First-principles data

SevenNet-0 (machine-learned potential) gives alpha-germanium a hardness (Vickers, empirical estimate) of 1.736 GPa, a v<sub>L</sub> (polycrystal) of 3.396 km s⁻¹, a polycrystalline shear wave velocity of 1.505 km s⁻¹ and a Θ<sub>D</sub> (elastic) of 175.9 K. Measurements on it find a microindentation hardness of 7.644 GPa, a longitudinal speed of sound of 5.41 km/s, a transverse speed of sound of 3.1 km/s (293 K) and a Debye temperature of 360 K (diamond, mean value). PBE predicts that zincblende gallium antimonide (F-43m) has a hardness (Vickers, empirical estimate) of 4.282 GPa, a v<sub>L</sub> (polycrystal) of 3.935 km s⁻¹, a polycrystalline shear wave velocity of 2.334 km s⁻¹ and a Θ<sub>D</sub> (elastic) of 246.2 K. In experiments on it, the microindentation hardness is 4.48 GPa, the longitudinal speed of sound is 4.26 km/s (298 K), the transverse speed of sound is 2.52 km/s and the Debye temperature is 266 K.